Simulation summary

compound	space group	method	remark	calculated E_gap [eV]
GaNdTe2	#166	HSE	4f levels left out	0.22
V3LaO9	#11	HSE	-	4.34